| compound | space group | method | result |
|---|---|---|---|
| SrMg5Cu2 | Immm | r²SCAN | R(450 nm) 72 %; R(550 nm) 75 %; R(633 nm) 76 %; R(650 nm) 76 % |
| MgAuGa | Pnma | r²SCAN | Fermi-level density of states g(E_F) in the presence of SOC 0.30 per eV per atom |